Crystal  Symmetry  System  Functional  Remark  Result
reaction NiCp(NO)* → Ni(cyclo[CCHCHCHCH])(NO)* + H* on Ni-terminated δ-Ni2Si(100) (axes b < a < c)  -  -  harmonic transition-state theory on RPBE//rev-vdW-DF2  an adsorbate's ring lies on the surface, and has nearly left its metal  log10(kf/s⁻¹) at 200 °C 2.5; log10(kf/s⁻¹) at 300 °C 4.4; log10(kf/s⁻¹) at 400 °C 5.8; log₁₀(k_−1/s⁻¹), reverse step, per site with θ = 1 for each reacting adsorbate, T = 300 °C 9.7
rutile germanium dioxide  P42/mnm  Sr on the Ge site  r²SCAN with HSE06 band edges + a polaron self-interaction correction  such peaks were too low in GaN  peak emission energy Eem for electron capture at charge -1 (if radiative) 0.78 eV
H scission step BH2OC(CH3)(CHC(CH3)(O))* → BHOC(CH3)(CHC(CH3)(O))* + H* on the (10-11) facet of Ru  -  -  harmonic transition-state theory on r²SCAN+rVV10//rev-vdW-DF2  the same calculation in rev-vdW-DF2 missed its lab check on barriers; a lower, chelated state may have been missed; further bonds break past the saddle  log10(kf/s⁻¹) at 200 °C 13.0; log10(kf/s⁻¹) at 300 °C 13.1; log10(kf/s⁻¹) at 400 °C 13.1
clean monoclinic HfO2(-111) slab  -  N atom (bonded to 3 F, and to Hf of the surface) of intact adsorbed NF3, adsorbed at an areal density of 0.76/nm²  r²SCAN ΔSCF on r²SCAN+rVV10 geometries  not checked against measurements; at best metastable, as a reacted form is lower; less sure, as electrons probably drifted into a level that the hole pulls down  N 1s binding energy shift relative to N bonded to 3 F in gas-phase NF3 -1.46 eV; electronic relaxation part of the nitrogen 1s XPS shift, referenced to N attached to 3 F in NF3 vapour -2.51 eV
GaN (gallium nitride)  -  Zn–Mn defect pair (Zn_Ga–Mn_Ga), net charge 0, electron spin 3/2, roughly Cs local symmetry  PBEsol on HSE06 geometries  -  total net spin on gallium atoms 0.14 electrons; total net spin on manganese atoms 2.70 electrons; total net spin on nitrogen atoms 0.16 electrons; total net spin on zinc atoms 0.00 electrons
Ge  Fd-3m  ordered alloy with Si on 1 of 32 Ge sites, neutral Ge31Si cell of symmetry I-43m, in tension along [111], other stresses relaxed  r2SCAN meta-GGA  -  min. Ge-Ge distance at max. stress (neighbors defined at zero strain) 2.49 Å; length of the longest original Ge–Ge bond at the stress maximum 2.87 Å; smallest germanium–silicon separation at maximum stress between atoms that were neighbours at zero strain 2.44 Å; d_max(Ge–Si) at peak stress over pairs that are neighbors at zero strain 2.79 Å
N2O/Rh(111) precovered with hfac at a density of 1.3 nm⁻²  -  1.57 nm² cell, hfac: hexafluoroacetylacetonate  optB88-vdW//rev-vdW-DF2  the same calculation in rev-vdW-DF2 missed its lab check on clean surfaces  adsorption energy ΔE_ads (exothermic negative) -0.57 eV
Ta(NtBu)(NEt2)3 adsorbed on bare Pt(111)  -  undissociated, 0.60 molecules/nm²  rev-vdW-DF2  -  shortest Ta(adsorbate)-Pt(surface) bond length 2.79 Å
hydroxylated α-cristobalite SiO2(101) (single silanols, 4.9 OH/nm²)  -  reaction O-SiH(NMe2)2* + NH3 → O-Si(NH2)(NMe2)2* + H2 (co-reactant's ligand exchange; following O-H* + SiH(NMe2)3 → O-SiH(NMe2)2* + HNMe2; the grafted Si is bonded to one O of the surface), simulation cell of area 1.63 nm²  HSE06-D3(BJ)//r²SCAN+rVV10  not checked against measurements  adsorption energy E_ads of the reactant (negative = exothermic) -0.65 eV; ΔE_rxn (separated reactants → separated products) -0.57 eV; overall reaction energy at the most favourable site found (isolated reactants → isolated products) -0.67 eV; reaction energy from isolated reactants to adsorbed products (before desorption) -0.15 eV
bare, unpassivated (100) MgO  -  intact adsorbed Mo(CO)6, adsorbed at an areal density of 0.71/nm²  r²SCAN on r²SCAN+rVV10 geometries  a bond of the surface opens  change in the vacuum energy level from the adsorbate-free to the adsorbate-covered surface 1.02 eV
HCOOH adsorbed on the hydroxylated (010) surface of β-Ga2O3 bearing 5.8 terminal OH/nm² and 5.8 bridging OH/nm²  -  undissociated, 0.73 molecules/nm²  r²SCAN+rVV10  not checked against measurements; partly dissociated, with a bond stretched by over 18%; at best metastable, as a reacted form is lower in r2SCAN+rVV10  adsorbate binding energy Eb (more negative = stronger binding) -1.30 eV
reaction C2H6* → 2 CH3* on Al-terminated D023-ZrAl3(110)  -  -  r²SCAN+rVV10//rev-vdW-DF2  not checked against measurements  ΔE_rxn (species adsorbed separately) 0.03 eV
wurtzite AlN  P63mc  Hf on Al's site next to Zr on Al's site, charge 0, spin 1, about Cs symmetry, nucleus: Al with 4 N at 1.85 to 1.89 Å, 3.23 Å from the atom with the most spin, mean of 2 alike  DD-PBE0 on HSE06 geometries  the ground state is unsure; the isotropic part lacks core polarization  ²⁷Al isotropic hyperfine coupling constant 11.6 MHz; axial part b of the aluminum-27 hyperfine interaction (A∥ = A_iso + 2b) 0.80 MHz
C_O point defect close to the interface of amorphous Al2O3 on amorphous InGaZnO4  -  3.5 Å into the a-InGaZnO4 from interface 2  r2SCAN meta-GGA  one site in one model; shallow levels aren't counted; includes a wider rearrangement of the stack  stable charge q between the valence and conduction band edges of a-InGaZnO4 6 e
hydroxylated wz-ZnO(0001) (5.6 μ-OH nm⁻²)  -  surface O atom (bonded to Zn, and to In of the adsorbate; 0.7 Å above the adsorbate-free surface's top heavy atom) beside the adsorbed product of the step O-H* + In(NMe2)3 → O-In(NMe2)2* + HNMe2, adsorbed at an areal density of 0.92/nm²  r²SCAN on r²SCAN+rVV10 geometries  the slab has an unscreened polarization field; the product may have lower forms  O Bader charge (ground state) -1.23 e; Bader charge of O with the core hole (hole charge included) -0.75 e
oxidative addition Mo(CO)5(g) + HBr(g) → MoHBr(CO)5(g)  -  -  ωB97X-D3(BJ)  the path may end in a higher isomer of the product  q_Hirshfeld(Mo) in the product 0.24 e
the reaction Mo(C6H6)2* → Mo(cyclo[CCHCHCHCHCH])(C6H6)* + H* on Mo(321) precovered with 10.8 O per nm²  -  1.67 nm² cell  harmonic transition-state theory on rev-vdW-DF2  this method missed its lab check on clean surfaces' barriers; any barrier to entering the layer is left out; may be too fast, as any rise to the separated fragments isn't counted  log10 of the unblocked reaction probability per gas-surface encounter at 300 °C (no blocking by the layer) 0.0
alpha-Al2O3  R-3c  Hf on Al's site next to interstitial H, charge -1, spin 1/2, about C1 symmetry, nucleus: Al with 6 O at 1.83 to 2.00 Å, 2.89 Å from the atom with the most spin  PBEsol on HSE06 geometries  -  ²⁷Al quadrupolar coupling constant -4.50 MHz; ∫(ρ↑ − ρ↓) dV over the atom's Voronoi cell 0.009 electrons
shorted FeCAP made of (001)-oriented Pca21 Hf0.5Zr0.5O2 and W(110) electrodes  -  bcc tungsten constrained to the film's in-plane cell, ordered alloy 8 cationic layers thick held at -1% biaxial strain, one domain, sharp interfaces, polarization defined against the cubic fluorite parent  r²SCAN+rVV10  not checked against measurements  out-of-plane electric field in the film (negative when opposite to the polarization) 2.3 MV/cm
4H-SiC(11-20) with 3.7 HF nm⁻² adsorbed on the initially clean surface  -  cell area 1.07 nm²  rev-vdW-DF2//r²SCAN+rVV10  r2SCAN+rVV10 missed its lab check on level shifts  change in vacuum level on surface modification, aligned to the potential in the slab interior 0.10 eV
otherwise clean GaP(001) with the (2×4) mixed-dimer reconstruction  -  reaction AsH3(g) + CH3* → AsH2* + CH4(g) (exchange with a surface group; the molecule's H atom bonds to the surface group's C atom, and the rest of the molecule stays on the surface) at a surface Ga atom, H bonded to a neighbouring P, A = 2.36 nm² per cell  r²SCAN+rVV10  -  R(H-C) in the transition-state geometry, new bond 1.42 Å; TS bond length of the As–H bond that is cleaved 1.85 Å; TS bond length of the Ga–C bond that is cleaved 2.18 Å; lower limit of the transition-state imaginary frequency 1178 cm-1
amorphous 2:1:3 indium-gallium-zinc oxide  -  Zn atom (bonded to 4 O at 1.93 to 1.99 Å), defect-free, melt-quenched sample 3  LAK on r²SCAN geometries  such values missed their lab check; a learned potential made the glass  nuclear quadrupole coupling constant C_Q of ⁶⁷Zn 25.7 MHz
gas-phase dissociative ionization e⁻ + CoCp(NMe3) → CoCp + NMe3⁺ + 2 e⁻  -  -  B2GP-PLYP-D3(BJ)//ωB97X-D3(BJ)  not checked against measurements  thermodynamic threshold energy at 0 K 9.22 eV
Si2N2O (disilicon dinitride oxide)  Cmc21  F–Al defect pair (F_O–Al_Si), charge -1, spin 1/2, about C1 symmetry, nucleus: N with 2 Si at 1.69 to 1.70 Å and 1 Al at 1.87 Å, 3.72 Å from the atom with the most spin  r²SCAN on HSE06 geometries  this charge is never the stable one  ¹⁴N quadrupole coupling constant e²qQ/h -1.77 MHz; ∫(ρ↑ − ρ↓) dV over the atom's Voronoi cell 0.041 electrons
tetragonal (P42/nmc) Hf0.25Zr0.75O2:Mg with Mg at a cation-site fraction of 3.12% and compensating V_O at an O-site fraction of 1.56%  -  cell and ions relaxed to zero stress, single Zr24Hf7MgO63 SQS cell  r²SCAN+rVV10  -  average dynamical charge of Mg, Born (transverse) 2.31 e; average dynamical charge of Zr, Born (transverse) 5.39 e; average dynamical charge of Hf, Born (transverse) 5.30 e; average dynamical charge of O, Born (transverse) -2.68 e
reaction Si2Cl6* → 2 SiCl3* on Si-terminated C54-TiSi2(111) precovered with 3.3 (Cp) per nm²  -  A = 1.82 nm²  RPBE//rev-vdW-DF2  only an estimate, as no saddle converged  TS energy vs. gas-phase reactant 2.90 eV
bare monoclinic ZrO2(-111)  -  Zn atom (bonded to 3 O of the surface) of the adsorbed product of the step ZnEt* → Zn* + Et* (earlier: ZnEt2 dissociates at its bond to Et), coverage 0.75 per nm²  HSE06 ΔSCF on r²SCAN+rVV10 geometries  its lab check passed, but had no case like this; its calibration, in a metal, may not carry over; the product may have lower forms; less sure, as electrons probably drifted into a level that the hole pulls down  Zn 2p3/2 core-level binding energy (CLBE, from the surface's pre-adsorption vacuum level, aligned to one measured peak) 1028.04 eV
AlH(CH3)2I* → AlH(CH3)2* + I* on θ-CuAl2(101) (Al/Cu-terminated)  -  -  RPBE//rev-vdW-DF2  this method puts whole depositions too far uphill; a bond is so stretched that an adsorbate may be little more than its pieces  ΔE_rxn (species adsorbed separately) -0.08 eV
InGaAs2  -  recoiling Ga atom, CuAu-ordered zinc blende structure, bonded to 4 As, 144-atom cell at 0 K, kicked along [0.79 -1 -0.08], 30° from pointing at a bonded neighbour, on a line that passes 0.6 Å from the Ga atom 4.1 Å ahead, one trajectory after a recoil of 13.1 eV  r²SCAN molecular dynamics  -  PKA displacement magnitude Δr(t = 6.77 fs) 0.40 Å; PKA displacement magnitude Δr(t = 8.7 fs) 0.52 Å; PKA displacement magnitude Δr(t = 12.72 fs) 0.74 Å; PKA displacement magnitude Δr(t = 17.13 fs) 0.95 Å; PKA displacement magnitude Δr(t = 27.78 fs) 1.36 Å; PKA displacement magnitude Δr(t = 39.45 fs) 1.73 Å
F diffusion along the Σ3(112)[1-10] symmetric tilt GB in fcc Ir  -  -  r2SCAN meta-GGA  this method missed its lab check  ΔE_sub of F relative to the most stable F state there 0.00 eV; energy of the F_Ir–v_Ir pair above the most favourable F configuration there 1.16 eV; relative stability of the F interstitial (energy above the lowest-energy F state there) 1.18 eV
amorphous InGaZnO4  -  In atom (neighbours O at 2.11, 2.14, 2.23, 2.24, 2.28 and 2.35 Å; nearest metal Ga at 3.03 Å; 5.74 Å from the defect) at an O vacancy with one H 2.5 Å away (charge 0; as H on metal; the missing O was bonded to 2 In and 2 Zn; the metals nearest to the vacant site are In at 2.3 Å, Zn at 2.4 Å, Zn at 2.4 Å, In at 2.8 Å and Zn at 2.9 Å)  HSE06 on r²SCAN geometries  not checked against measurements; a learned potential made the glass; it may ionize in a larger cell; this method's Ga and In couplings were 30 to 70% too small in two measured radicals; the isotropic part lacks core polarization; this form is never the stable one in HSE06  isotropic hyperfine constant A_iso of ¹¹⁵In 237 MHz; principal ¹¹⁵In hyperfine coupling constant of least magnitude 232 MHz; ¹¹⁵In A-tensor principal value (middle by absolute value) 232 MHz; ¹¹⁵In hyperfine interaction along the principal axis of strongest coupling 247 MHz
gas-phase dissociative electron attachment e⁻ + ScPhCl2 → ScPhCl + Cl⁻  -  -  B2GP-PLYP-D3(BJ)//ωB97X-D3(BJ)  not checked against measurements  thermodynamic threshold energy at 0 K 1.80 eV